Simulation summary

Sr2In2O5 [C2/m], electrons / r2SCAN + spin-orbit coupling / maximum power factor per unit relaxation time (PF/τ) at 300 K 2.2 ×10¹⁰ W/(m K² s) / maximum power factor per unit relaxation time (PF/τ) at 600 K 6.1 ×10¹⁰ W/(m K² s) / maximum power factor per unit relaxation time (PF/τ) at 900 K 11 ×10¹⁰ W/(m K² s)
YWN3 [Ama2] / r2SCAN / V/N 15 Å^3/atom